DFT results

formula; space group; theory; remark; result
MnRh2Si; Fm-3m; r2SCAN; -; "maximum on-site magnetic moment 3.82 μB; saturation magnetic polarisation J_s 1.11 T; absolute spin polarisation at the Fermi level 85 %; energy of the lowest non-ferromagnetic order relative to the ferromagnetic state 32 meV per magnetic atom"
MnN3O2Zn4; P1; r²SCAN+rVV10; the magnetic order is undecided; "maximum on-site magnetic moment 1.60 μB; saturation magnetic polarisation J_s 0.21 T; energy of the lowest non-ferromagnetic order relative to the ferromagnetic state 0.0 meV per magnetic atom"
Li2MnOS; I4/mmm; r2SCAN; -; "maximum on-site magnetic moment 3.87 μB; saturation magnetic polarisation J_s 0.00 T; energy of the lowest non-ferromagnetic order relative to the ferromagnetic state -113 meV per magnetic atom"
Be2U2TiN5; C2/m; r2SCAN; -; "maximum on-site magnetic moment 1.74 μB; saturation magnetic polarisation J_s 0.48 T; absolute spin polarisation at the Fermi level 77 %; energy of the lowest non-ferromagnetic order relative to the ferromagnetic state 5 meV per magnetic atom"
Cr2LiO4; P4122; r²SCAN+U; -; "maximum on-site magnetic moment 2.42 μB; saturation magnetic polarisation J_s 0.86 T; energy of the lowest non-ferromagnetic order relative to the ferromagnetic state 7 meV per magnetic atom"
Cl6Mn2Zn; P42/mnm; r²SCAN+U; -; "maximum on-site magnetic moment 4.49 μB; saturation magnetic polarisation J_s 0.00 T; energy of the lowest non-ferromagnetic order relative to the ferromagnetic state -14 meV per magnetic atom"
Co2Cs2O5; P21/c; r²SCAN+U; -; "maximum on-site magnetic moment 2.66 μB; saturation magnetic polarisation J_s 0.00 T; energy of the lowest non-ferromagnetic order relative to the ferromagnetic state -285 meV per magnetic atom"
GdPPt; P-6m2; r2SCAN; -; "maximum on-site magnetic moment 7.09 μB; saturation magnetic polarisation J_s 1.45 T; absolute spin polarisation at the Fermi level 16 %; energy of the lowest non-ferromagnetic order relative to the ferromagnetic state 22 meV per magnetic atom"
Cu2FeMnS4; P1; r2SCAN; the magnetic order is undecided; "maximum on-site magnetic moment 3.97 μB; saturation magnetic polarisation J_s 0.05 T; absolute spin polarisation at the Fermi level 17 %; energy of the lowest non-ferromagnetic order relative to the ferromagnetic state -117 meV per magnetic atom"
MgNiO4Pt; Imma; r²SCAN+U; -; "maximum on-site magnetic moment 1.68 μB; saturation magnetic polarisation J_s 0.00 T; energy of the lowest non-ferromagnetic order relative to the ferromagnetic state -90.6 meV per magnetic atom"
CsMnO4Te; C2/m; r²SCAN+U; -; "maximum on-site magnetic moment 3.21 μB; saturation magnetic polarisation J_s 0.00 T; energy of the lowest non-ferromagnetic order relative to the ferromagnetic state -36 meV per magnetic atom"
Gd2HN2; Cm; r2SCAN; -; "maximum on-site magnetic moment 6.92 μB; saturation magnetic polarisation J_s 0.00 T; energy of the lowest non-ferromagnetic order relative to the ferromagnetic state -1 meV per magnetic atom"
CuMn7O12; Imm2; r2SCAN; -; "maximum on-site magnetic moment 4.28 μB; saturation magnetic polarisation J_s 0.97 T; absolute spin polarisation at the Fermi level 100 %; energy of the lowest non-ferromagnetic order relative to the ferromagnetic state -12 meV per magnetic atom"
Mn6P2Sn4Zr; P6/mmm; r2SCAN; -; "maximum on-site magnetic moment 3.61 μB; saturation magnetic polarisation J_s 0.00 T; absolute spin polarisation at the Fermi level 0.0 %; energy of the lowest non-ferromagnetic order relative to the ferromagnetic state -44 meV per magnetic atom"
LaMnSi3; I4mm; r2SCAN; -; "maximum on-site magnetic moment 2.43 μB; saturation magnetic polarisation J_s 0.00 T; absolute spin polarisation at the Fermi level 0.0 %; energy of the lowest non-ferromagnetic order relative to the ferromagnetic state -24 meV per magnetic atom"
tetragonal RbCrF3 perovskite; I4/mcm; r2SCAN; -; "maximum on-site magnetic moment 3.09 μB; saturation magnetic polarisation J_s 0.00 T; energy of the lowest non-ferromagnetic order relative to the ferromagnetic state -6 meV per magnetic atom"